Simulation summary

## bare Pt(111), C atom (in C12H9Co2O6; bonded to 4 C) of reacted dicobalt hexacarbonyl tert-butylacetylene (split into C12H9Co2O6 (on Pt) and H (on Pt)), coverage 0.94 per nm²
r2SCAN+rVV10 results
remark: other products may be lower
minimum bond distance r_min(C–C): 1.52 angstrom
longest C–C bond length: 1.54 angstrom
height above the topmost non-hydrogen atom of the adsorbate-free surface: 3.1 angstrom

## bare RuAl(110) surface, C atom (bonded to 3 C, and to Ru of the surface) of intact adsorbed (2,4-dimethylpentadienyl)(ethylcyclopentadienyl)ruthenium, coverage 1.00 per nm²
r2SCAN+rVV10 results
remark: partly dissociated, with a bond stretched by over 18%
minimum bond distance r_min(C–C): 1.43 angstrom
longest C–C bond length: 1.50 angstrom
distance from adsorbate C to the bonded surface Ru atom: 2.14 angstrom
height above the topmost non-hydrogen atom of the adsorbate-free surface: 2.4 angstrom